DFT results

formula, space group, case, theory, dNN(K–Te) at q = +1 [Å]
trigonal Te, P3121, interstitial K, r2SCAN+rVV10, 3.09